DFT results

[r²SCAN] rutile (TiO₂), Pt incorporated on the Ti sublattice (PtTi), total magnetic moment 1 μB for q = -1 and 0 μB for q = -2 (remark: the spin is unsure; depends on the cell's size; such barriers missed their lab check, and real ones can be far lower): classical barrier to electron trapping by the defect in charge state -1, from configuration-coordinate curves = 0.04 eV, nonradiative electron capture barrier in the Marcus approximation, charge state -1 before capture = 0.04 eV
[r²SCAN] wurtzite GaN (P6₃mc), Al–vacancy defect pair (AlGa–VGa), total magnetic moment 2 μB for q = -1 and 1 μB for q = -2 (remark: the carrier moves to other atoms on the way, and a lower barrier may exist; such barriers missed their lab check, and real ones can be far lower): classical barrier to electron trapping by the defect in charge state -1, from configuration-coordinate curves = 0.56 eV, nonradiative electron capture barrier in the Marcus approximation, charge state -1 before capture = 0.31 eV